DFT results

Within BLYP, Ti-site Zr (Zr(Ti)) in In₅Ti₂ (space group P4/mbm, tetragonal) (25% Zr doping) is found to have a density of states within about 0.4 eV of the Fermi level of 0.737 states/eV per atom.